A (001) slab of triclinic Gd2Si2O7 (No. 2) was studied in HSE06, as a correction to r2SCAN, where its E_vac − EC (HSE06) equals 1.37 eV and its HSE06 ionization potential equals 7.78 eV.
Within HSE06, as a correction to r2SCAN, a (001) slab of antiferroelectric orthorhombic PbHfO3 is found to have an E_vac − EC (HSE06) of 1.32 eV and a HSE06 ionization potential of 5.23 eV.
Within HSE06, as a correction to r2SCAN, the (010) surface of Hg2OBr2 (P-1) is found to have an E_vac − EC (HSE06) of 4.58 eV and an ionisation energy (IE) of the most stable crystal face calculated with HSE06 of 7.85 eV.
A (201) slab of orthorhombic CuSbS (No. 62) was studied in HSE06, as a correction to r2SCAN, where its E_vac − EC (HSE06) equals 4.13 eV and its ionisation energy (IE) of the most stable crystal face calculated with HSE06 equals 4.84 eV.
A (001) slab of tetragonal Hf3GeO8 (No. 121) was studied in HSE06, as a correction to r2SCAN, where its E_vac − EC (HSE06) equals 2.46 eV and its HSE06 ionization potential equals 8.83 eV.
A (1-10) slab of triclinic CaSi2B2O8 (No. 2) was studied in HSE06, as a correction to r2SCAN, where its E_vac − EC (HSE06) equals -0.83 eV and its HSE06 ionization potential equals 7.21 eV.
A (01-12) slab of rhombohedral Pb2TmSbO6 (No. 148) was studied in HSE06, as a correction to r2SCAN (remark: 4f levels left out), where its E_vac − EC (HSE06) equals 1.76 eV and its ionisation energy (IE) of the most stable crystal face calculated with HSE06 equals 5.79 eV.
Within HSE06, as a correction to r2SCAN, a (001) slab of double perovskite Sr2YSbO6 (remark: from the mean of two faces 1.2 eV apart; about 1.5 eV more on a face of like energy) is found to have an E_vac − EC (HSE06) of 0.09 eV and an ionisation energy (IE) of the most stable crystal face calculated with HSE06 of 5.94 eV.